formula & symmetry & method & result \\
\hline
BAlNP & Pmm2 & DFT (PBE) & average DOS within approximately ±0.2 eV of the Fermi level 0.171 states/eV per atom; Fermi-surface average of vF 8.331 10⁵ m/s \\
Cu3Ni & P-6m2 & DFT (PBEsol) & average DOS within approximately ±0.2 eV of the Fermi level 0.533 states/eV per atom; Fermi-surface average of vF 5.258 10⁵ m/s; modulus of rigidity (Hill average) 66.25 GPa; isotropic Young's modulus in the Voigt–Reuss–Hill (VRH) scheme 177.1 GPa; elastic stiffness constant C11 287.8 GPa; elastic stiffness constant C12 156.1 GPa \\